Computed values

crystal, case, functional, remark, result
bare W(110), "surface W atom (bonded to 10 W, and to Cl of the adsorbate; level with the adsorbate-free surface's top heavy atom; one of 3 alike) beside intact adsorbed SiHCl3, coverage 0.88 per nm²", r2SCAN ΔSCF on r2SCAN+rVV10 geometries, "its lab check passed, but had no case like this; at best metastable, as a reacted form is lower", BE(W 4f7/2) relative to the Fermi edge with single-line experimental calibration 31.20 eV; W 4f7/2 core-level shift with respect to the substrate line -0.19 eV; W 4f7/2 initial-state shift vs. the substrate line -0.01 eV; final-state component of the W 4f7/2 CLS (referenced to the substrate line) -0.18 eV
a-HfO2 between tungsten (110) contacts, W atom (bonded to 1 O at 2.18 Å and 8 W at 2.66 to 3.21 Å; in the electrode's outer plane) in a stack, PBEsol ΔSCF on r2SCAN geometries, "atoms' shifts narrowly missed their lab check; one small model of the interface; the stack has a lower, rebuilt form", "W 4f7/2 XPS peak position in binding energy (E_F = 0, calibrated to one measured peak) 31.30 eV; W 4f chemical shift from the mean binding energy in the electrode interior 0.17 eV; W 4f core-level shift in the initial-state approximation, referenced to the mean line inside the electrode 0.36 eV; final-state contribution to the W 4f core-level shift relative to the mean line inside the electrode -0.19 eV"